First-principles data

a-InGaZnO (In:Ga:Zn = 2:2:1), In atom (bonded to 6 O at 2.05 to 2.31 Å), defect-free, melt-quenched sample 2 / LAK on r²SCAN geometries (remark: such values missed their lab check, which had only other elements; a learned potential made the glass) / quadrupole coupling C_Q of ¹¹⁵In 182 MHz
amorphous In-Ga-O with In:Ga = 2:1, In atom (bonded to 5 O and 1 H; to 6 O without the defect; 1.98 Å from the defect) at an O vacancy holding one H (charge +1; as H on metal; the missing O was bonded to 2 In and 1 Ga; nearest metals Ga at 1.9 Å, In at 2.0 Å, In at 2.1 Å, Ga at 3.4 Å and In at 3.6 Å) / HSE06 on r²SCAN geometries (remark: such values missed their lab check, which had only other elements; a learned potential made the glass; the sign means little, as η is near 1) / quadrupole coupling C_Q of ¹¹⁵In -284 MHz
a-InGaZnO4 obtained at a quenching rate of 270 K ps⁻¹, In atom (with a share of the trapped electrons; neighbours O at 2.10, 2.11, 2.17 and 2.18 Å; nearest metal In at 2.86 Å; 2.38 Å from the defect) at an O vacancy holding one H (charge -1; as H on metal; the missing O was bonded to 2 In and 1 Ga; nearest metals In at 1.8 Å, Ga at 2.1 Å, In at 2.4 Å, In at 3.5 Å and Ga at 3.5 Å) / LAK on r²SCAN geometries (remark: such values missed their lab check, which had only other elements; a learned potential made the glass; it may ionize in a larger cell; metals trap two of the electrons, and in HSE06 such forms are almost never as stable as charge +1) / quadrupole coupling C_Q of ¹¹⁵In 180 MHz / field-gradient asymmetry η 0.39
amorphous In2O3 (a-In2O3), In atom (bonded to 5 O at 2.05 to 2.20 Å), defect-free, melt-quenched sample 4 / r2SCAN (remark: such values missed their lab check, which had only other elements; a learned potential made the glass) / quadrupole coupling C_Q of ¹¹⁵In -213 MHz / field-gradient asymmetry η 0.61
a-InGaZnO (In:Ga:Zn = 5:1:3), In atom (bonded to 6 O at 2.12 to 2.44 Å), defect-free, melt-quenched sample 3 / r2SCAN (remark: such values missed their lab check, which had only other elements; a learned potential made the glass) / quadrupole coupling C_Q of ¹¹⁵In 198 MHz / field-gradient asymmetry η 0.83
a-InGaZnO (In:Ga:Zn = 1:1:2), In atom (bonded to 4 O and 1 H; to 5 O without the defect; 2.30 Å from the defect) at an O vacancy holding one H (charge +1; as H on metal; the missing O was bonded to 2 In and 2 Zn; nearest metals Zn at 1.8 Å, In at 2.1 Å, In at 2.3 Å, Zn at 2.5 Å and In at 3.1 Å) / LAK on r²SCAN geometries (remark: such values missed their lab check, which had only other elements; a learned potential made the glass) / quadrupole coupling C_Q of ¹¹⁵In -274 MHz
amorphous In-Ga-Zn oxide (In:Ga:Zn = 2:1:1), In atom (bonded to 6 O; 3.04 Å from the defect) at interstitial H (charge -1; as a hydroxyl; nearest metals Ga at 2.4 Å, In at 2.5 Å, In at 2.6 Å, Zn at 2.7 Å and In at 3.0 Å) / HSE06 on r²SCAN geometries (remark: such values missed their lab check, which had only other elements; a learned potential made the glass; it may ionize in a larger cell; metals trap two of the electrons, and in HSE06 such forms are almost never as stable as charge +1) / quadrupole coupling C_Q of ¹¹⁵In 202 MHz
amorphous In-Zn-O with In:Zn = 1:5, In atom (bonded to 5 O; 2.91 Å from the defect) at interstitial H (charge +1; as a hydroxyl; nearest metals Zn at 2.3 Å, Zn at 2.4 Å, Zn at 2.4 Å, Zn at 2.5 Å and Zn at 2.9 Å) / LAK on r²SCAN geometries (remark: such values missed their lab check, which had only other elements; a learned potential made the glass; includes a lasting rearrangement of the glass; the sign means little, as η is near 1) / quadrupole coupling C_Q of ¹¹⁵In -73 MHz